Calculated properties

- wurtzite AlN (space group P63mc), B on Al's site next to a vacancy of Al, charge -2, spin 1/2, about C1 symmetry, nucleus: N with 1 B at 1.59 Å and 2 Al at 1.94 to 1.95 Å, with the most spin: DD-PBE0 on HSE06 geometries isotropic hyperfine parameter A_iso of ¹⁴N 30.6 MHz, nitrogen-14 anisotropic hyperfine parameter (A∥ − a)/2 38.6 MHz, quadrupolar coupling constant CQ for nitrogen-14 4.64 MHz, Voronoi spin population of the atom 0.826 electrons
- 3C-silicon carbide (space group F-43m, no. 216), Zn_{Si} center, minimum-energy configuration at every charge state: DFT-HSE06 (remark: not checked against measurements) relaxation volume in charge state 0 5.2 Å³, formation energy sensitivity to equibiaxial tensile strain in the (001) plane for the defect with charge 0, ∂E_form/∂ε -99 meV/%, strain sensitivity of the defect formation energy under [110] uniaxial tensile stress, signed minimum over orientations (q = 0) -77 meV/%, maximum ∂E_form/∂ε over orientations, uniaxial tension along [110] with lateral relaxation, charge state 0 -28 meV/%
- cubic indium oxide, Zn_{In} center, In site with C2 symmetry, charge state -1, free-carrier scattering neglected, defect concentration 1 × 10²⁰ cm⁻³, at 300 K, within the RTA: PBEsol (partly with r²SCAN force constants) + T-matrix and Boltzmann transport (remark: the same calculation in r2SCAN missed its lab check on dopants that give free carriers; the defect's scattering is probably a little low) vibrational frequency below which modes carry 50% of the phonon heat flux 1.5 THz, phonon mean free path at 50% cumulative thermal conductivity 130 nm
- non-crystalline In–Ga–Zn oxide with [In]:[Ga]:[Zn] = 2:1:2, O atom (bonded to 2 In and 1 Ga; 2.76 Å from the defect) at an O vacancy holding two H (charge 0; as two H on metals; the missing O was bonded to 3 In and 1 Ga; nearest metals Ga at 1.9 Å, In at 2.3 Å, In at 2.6 Å, In at 2.6 Å and Ga at 3.3 Å): DFT-r2SCAN (remark: not checked against measurements; a learned potential made the glass; with the core hole its sign may differ) ΔEB(O 1s, initial state) with respect to the pristine-film O average -0.47 eV, initial-state O 1s core-level binding energy shift relative to the same atom in the defect-free structure 0.04 eV
- gaseous RuBr(CO)4, name: bromotetracarbonylruthenium: binary-encounter-Bethe (BEB) theory on Hartree-Fock orbitals with an ωB97M-V threshold (remark: not checked against measurements; Hartree-Fock's electronic state may differ from DFT's) Maxwellian electron-impact ionization rate coefficient at Te = 2 eV 5.6e-16 m³/s, Maxwellian electron-impact ionization rate coefficient at Te = 3 eV 3.9e-15 m³/s, Maxwellian electron-impact ionization rate coefficient at Te = 5 eV 2.3e-14 m³/s, Maxwellian electron-impact ionization rate coefficient at Te = 10 eV 1.2e-13 m³/s
- non-crystalline In–Ga–Zn oxide with [In]:[Ga]:[Zn] = 1:3:6, O atom (bonded to 1 Ga and 3 Zn; 3.54 Å from the defect) at an O vacancy holding two H (charge +2; as one H on metal and a hydroxyl; the missing O was bonded to 1 In, 1 Ga and 2 Zn; nearest metals Ga at 1.9 Å, Zn at 2.0 Å, Zn at 2.2 Å, In at 3.1 Å and Ga at 3.5 Å): LAK on r²SCAN geometries (remark: such values missed their lab check; a learned potential made the glass) oxygen-17 quadrupolar coupling C_Q 1.83 MHz
- Al2Ca (space group Fd-3m, no. 227), Va_{Al} center: PBEsol + dilute-defect thermodynamics with r²SCAN vibrations (remark: the same calculation in r2SCAN missed its lab check on diffusion in compounds) log10 of the equilibrium defect site fraction (per lattice site) at 400 °C, on-stoichiometry -8.8, log10 of the equilibrium defect site fraction (per lattice site) at 400 °C, 0.2 at.% Al excess -10.9, log10 of the equilibrium defect site fraction (per lattice site) at 400 °C, 0.2 at.% Ca excess -6.4
- Si on Ti's site in amorphous TiSi, mean over sites: DFT-r2SCAN (remark: not checked against measurements; a learned potential made the glass; some hops differ from the host atom's; sites were chosen for an easy hop of the host's atom) E_bind to an adjacent Ti vacancy (> 0 for attraction) -0.24 eV, ΔQ relative to Ti self-diffusion (ΔEm − Eb, vacancy mechanism, Eb > 0 for attraction) -0.26 eV
- regular In-O bonding site near the all-amorphous interface of Al2O3 on In3GaZn2O8, 3.3 Å into the amorphous In3GaZn2O8 from interface 2, total charge 0, reaction: In-O + H2O → In-OH + H-O: r²SCAN+rVV10 (remark: one path at one site in one model; an end point may not be fully relaxed; not checked against measurements) forward energy barrier 0.36 eV, reverse energy barrier 0.70 eV, EFS − EIS -0.34 eV
- hydroxylated α-cristobalite SiO2(101) (4.9 OH/nm², single silanols), etch step (*O)2GeF2 + HF(g) → (*O)GeF3 + *OH (HF breaking the Ge-O back bond; once the site has reacted with 1 HF; Ge in place of the reacting Si atom), 1.63 nm² slab model: transition-state theory on HSE06-D3(BJ)//r²SCAN+rVV10 (remark: r2SCAN+rVV10 missed its lab check on barriers) log10 of the reaction rate per free site in s⁻¹ from the gas phase at 1 Torr and 25 °C -3.7, log10 of the reaction rate per free site in s⁻¹ from the gas phase at 1 Torr and 250 °C -1.3, log10 of the reaction rate per free site in s⁻¹ from the gas phase at 1 Torr and 600 °C 0.1, log10 k (k in s⁻¹, reaction from the adsorbed state, 25 °C) -2.8, log10 k (k in s⁻¹, reaction from the adsorbed state, 250 °C) 3.6, log10 k (k in s⁻¹, reaction from the adsorbed state, 600 °C) 7.1
- 3C-SiC (space group F-43m) doped with 3.0×10²¹ cm⁻³ Te occupying 6.25% of the Si sites, non-SOC calculation, ordered array of neutral impurities, host at its undoped r2SCAN lattice constants: TASK on r²SCAN geometries (remark: the same calculation in HSE06 missed its lab check) electron effective mass from the plasma frequency (undoped host, rigid bands, same n) 0.434 m_e, unscreened plasma frequency ħω_p (rigid-band model of the undoped host, same electron density) 4.39 eV
- gallium antimonide (GaSb) (space group F-43m, no. 216), substitutional Ge on the Ga sublattice at an anti-phase boundary on (110), defect charge of +1: HSE06 on r²SCAN geometries (VASP) (remark: not checked against measurements) ΔE_seg (site adjacent to the fault plane, nearest position, negative = segregation favored) -0.271 eV